Simulation summary

With DFT-HSE06, we obtain for intermetallic Ba₂PtCu (space group R3m) (ε_biax = -0.75% in the (0001) plane) a density of states within about 0.2 eV of the Fermi level of 0.749 states/eV per atom, a mean Fermi velocity of 3.859 10⁵ m/s, an energy relative to the unstrained cell of 1.073 meV/atom and a mean in-plane stress, positive in tension of -0.574 GPa.
Calculations on intermetallic Ni₄Au₅ (space group I4/mmm) with mBEEF yield a density of states within about 0.2 eV of the Fermi level of 0.669 states/eV per atom and a largest spin moment on one atom of 0.796 μB.